Simulation summary

[HSE06-D3(BJ)//r2SCAN+rVV10] hydroxylated monoclinic ZrO2(-111), with 4.5 bridging OH per nm², reaction C4H9S* → C4H8 + S* + H* at a full inhibitor layer of butanethiol (bound by BuSH + OH* → C4H9S* + H2O; 3.0 per nm²), 1.33 nm² cell (remark: r2SCAN+rVV10 missed its lab check on layers' densities and losses): activation energy Ea = 2.40 eV, reaction energy to the adsorbed products = 1.71 eV, reaction energy to the separated products = 2.41 eV, energy required to desorb the gaseous product = 0.70 eV
[r2SCAN+rVV10] Cu2O(100) slab with 5.6 bridge-bonded OH per nm² (native Cu oxide model), reaction C4H9S* + H2O → BuSH + OH* at a full inhibitor layer of butanethiol (bound by BuSH + OH* → C4H9S* + H2O; 5.6 per nm²), supercell area of 1.43 nm²: lower bound on ν_imag of the transition state = 646 1/cm, ZPE(TS) − ZPE(separated reactants) = -0.06 eV
[a collision-limit estimate on ωB97M-V//PBE0-D3(BJ) with Lindemann falloff] the gas-phase reaction AlCl → Al + Cl (remark: not checked against measurements): log10(k_max / s⁻¹) at 300 °C in 100 Pa N2, with k_max an upper bound on the rate constant = -39.8
[HSE06 (partly with r2SCAN force constants) + T-matrix and Boltzmann transport] diamond-cubic Ge (Fd-3m, #227), substitutional Sn dopant (Sn_Ge), charge-neutral (remark: the same calculation in r2SCAN missed its lab check): lattice contribution to the thermal conductivity at 300 K with 1 × 10¹⁷ defects per cm³ = 66.5 W/(m·K), lattice thermal conductivity at 300 K for a defect concentration of 1 × 10¹⁸ cm⁻³ = 66.2 W/(m·K), lattice thermal conductivity at 300 K for a defect concentration of 1 × 10¹⁹ cm⁻³ = 64.1 W/(m·K), kph (300 K, defect conc. 1e20 cm⁻³) = 53.4 W/(m·K), lattice thermal conductivity κL (300 K, 1e21 defects/cm³) = 32.4 W/(m·K)
[ωB97M-V//r2SCAN+rVV10] a-SiO2 with 4.1 F/nm², (cyclopentadienyl)tris(dimethylamido)hafnium adsorbed, supercell area of 1.45 nm² (remark: not checked against measurements; one patch of a glass that a learned potential made; the slab has a lower form): molecular adsorption energy (negative if bound) = -1.03 eV
[HSE06 (relaxed in HSE06)] N on O's site in amorphous In-Ga-Zn oxide (In:Ga:Zn = 2:1:1), at an O site originally bonded to Zn at 1.98 Å, In at 2.07 Å, In at 2.15 Å, In at 2.28 Å (remark: a learned potential made the glass; not checked against measurements, and a related check on crystals missed; one site in one model): correlation energy U = -0.93 eV
[PBE0-D3(BJ)/SMD//B3LYP-D4 with 12 explicit outer waters] displacement of H2O from [NiCl3(H2O)3]⁻ by Cl⁻ to form [NiCl4(H2O)2]²⁻ in water (remark: the same calculation in ωB97M-V/SMD missed its lab check; the method's mean absolute error on like measurements is 2.2 log units; a species may have a lower form): common logarithm of the equilibrium binding constant at 25 °C = -3.1
[B2GP-PLYP-D3(BJ)//ωB97X-D3(BJ)] WO2 → WO + O (gas phase) (remark: not checked against measurements; a ground state's spin is unsure): bond strength (BDE, 0 K) = 6.89 eV
[B2GP-PLYP-D3(BJ)//ωB97X-D3(BJ)] gas-phase electron-impact dissociative ionization HSCH2CH2SH + e⁻ → H⁺ + HSCHCH2SH + 2e⁻, parent molecule: 1,2-ethanedithiol (remark: not checked against measurements): thermochemical threshold Eth(0 K) = 17.43 eV
[rev-vdW-DF2] dissociation of adsorbed cyclo[C(CHCH3)CHCHCHCHCH] into cyclo[C(CHCH2)CHCHCHCHCH]* and H* on Mo(321): stretched C-H bond length in the TS geometry (bond breaking) = 1.48 Å, imaginary frequency of the transition state (magnitude, rigid slab) = 993 1/cm, net QTAIM charge on the adsorbate in the transition state = -1.32 e, zero-point energy correction to the forward activation energy = -0.13 eV
[harmonic transition-state theory on RPBE//rev-vdW-DF2] SiH3Cl(a) → SiH2Cl(a) + H(a) step on the C49-TiSi2(021) slab terminated by Si (bulk cell with a < c < b) (remark: the saddle has no imaginary mode on a rigid slab; the reactant is unbound in this method, so this means little): log10 kf(200 °C) in s⁻¹ = 10.4, log10 kf(300 °C) in s⁻¹ = 10.7, log10 kf(400 °C) in s⁻¹ = 11.0
[rev-vdW-DF2] surface reaction CH2CHCHCH2O(ads) + O(ads) → CH2CHCCH2O(ads) + OH(ads) on Ru(10-11) (remark: not checked against measurements): ΔrE for separately adsorbed species = 0.12 eV
[LAK on r2SCAN geometries] InGaZnO4 (amorphous, low density, 5.24 g/cm³), O atom (bonded to 1 In, 1 Ga and 1 Zn; 3.57 Å from the defect) at an O vacancy (charge 0; the missing O was bonded to 1 In and 2 Zn; nearest metals In at 1.7 Å, Zn at 1.7 Å, Zn at 2.9 Å, Ga at 3.1 Å and Ga at 3.3 Å) (remark: such values missed their lab check; a learned potential made the glass): ¹⁷O QCC (C_Q) = 2.96 MHz
[r2SCAN with HSE06 band edges] monoclinic HfO2 (P2_1/c, #14), Ru interstitial defect (Ru_i) (remark: a lower state may be missing; a charge may not be stable; the carriers may be the host's own): most positive thermodynamically stable charge state = 5 e
[PBEsol on HSE06 geometries] Hf1 O4 Zr1 (Pc, #7), La on the Hf site (La_Hf), polar orthorhombic phase, Hf and Zr in alternate (001) planes, charge 0, spin 1/2, about C1 symmetry, nucleus: Hf with 7 O at 2.02 to 2.23 Å, 2.2 Å from the atom with the most spin (remark: a lower, rearranged state exists; the defect's images may have set the spin's place): Voronoi atomic spin population ρ = -0.011 electrons
[transition-state theory with Eckart tunneling on ωB97M-V//ωB97X-D3(BJ)] gas-phase oxidative-addition pathway from PtCl2(CO) + H2O to PtH(OH)Cl2(CO) (remark: this method missed its lab check on rates; may be far slower at low pressure; the pair may be trapped as a complex): base-10 logarithm of the high-pressure-limit probability of reaction per collision at 100 °C = -16.8, base-10 logarithm of the high-pressure-limit probability of reaction per collision at 200 °C = -14.1, base-10 logarithm of the high-pressure-limit probability of reaction per collision at 300 °C = -12.4, base-10 logarithm of the high-pressure-limit probability of reaction per collision at 400 °C = -11.1
[HSE06+rVV10 on r2SCAN+rVV10 geometries] one Hf atom on free-standing pristine monolayer 1T-HfS2 (remark: the same calculation in r2SCAN+rVV10 missed its lab check; may not be converged): E_ads at the most favorable site, referenced to the isolated atom, positive for binding = 4.67 eV, energy at the top of the pass-through barrier, relative to the atom far from the sheet = -2.02 eV
[DFT-r2SCAN] Σ37 (743)[-111] symmetric tilt grain boundary in bcc Nb (remark: not checked against measurements; may depend on the cell's size): work of separation, W_sep = 4.23 J/m²
[r2SCAN-D4//ωB97X-D3(BJ)] gas-phase ion-pair formation e⁻ + ZrCpCl3 → ZrCpCl2⁺ + Cl⁻ + e⁻ (remark: not checked against measurements): thermochemical threshold Eth(0 K) = 8.07 eV
[ωB97X-D3(BJ)] gaseous BMe(NH2)2⁺, doublet, cation of: diamino(methyl)borane: d(B–C) = 1.555 Å, centre-to-ligand B–N distance = 1.439 Å, C-B-N bond angle = 124 degrees, N–B–N angle = 111 degrees
[DFT-HSE06] Hf substituting for W in free-standing monolayer 2H-WSe2 (remark: a lower bound, as the guest's own compounds aren't counted; not checked against measurements): E_f(q = 0), W-rich, μ_Hf = μ(hcp Hf) = -0.79 eV, E_f(q = 0), Se-rich, μ_Hf = μ(hcp Hf) = -2.73 eV
[PBEsol ΔSCF on r2SCAN+rVV10 geometries] bare TiN(100), C atom (bonded to 2 H, O and C) of intact adsorbed BuOH, coverage 0.86 per nm² (remark: not checked against measurements; the hole is probably overscreened in this small cell): core-level C 1s binding-energy shift (relative to C bonded to 2 H, O and C in gaseous BuOH, after adding the adsorbate-free surface's work function) = -1.43 eV
[r2SCAN+rVV10//rev-vdW-DF2] HCOO(ads) → HCO(ads) + O(ads) on the Ir(211) surface (remark: the same calculation in rev-vdW-DF2 missed its lab check): transition-state energy relative to the adsorbed reactant = 1.38 eV
[ωB97X-D3(BJ)] gaseous IrCp(CO)(PMe3)⁺, doublet, cation of: carbonyl(cyclopentadienyl)(trimethylphosphine)iridium: shortest central atom–ligand distance d(Ir–C) = 1.891 Å, maximum Ir–C distance (central atom to ligand) = 2.261 Å, d(Ir–P) = 2.295 Å, angle at Ir between C and the center of the Cp ring = 133 degrees, C-Ir-P bond angle = 93 degrees, ∠Cp–Ir–P = 131 degrees